| crystal | symmetry | case | theory | result |
|---|---|---|---|---|
| Mg31ZnO32 | P4/mmm | - | r²SCAN | calculated electronic band gap 4.9 eV |
| AgScO2 | P63/mmc | carriers: electrons | PBEsol, with HSE06's band energies | acoustic-phonon resistivity share ρac/ρ for electrons (nearest 5%) 15 %; m*_DOS (electrons, HSE06 bands) 0.77 m₀ |
| Sb2Te | P-3m1 | - | r²SCAN+rVV10 | incompressibility 39 GPa |
| Ni4ZnAl2Ge | I4/mmm | spin-orbit: if heavy | r²SCAN | r2SCAN resistivity of a square wire of width 8 nm at room temperature, including any spin-orbit correction 22.7 μΩ-cm |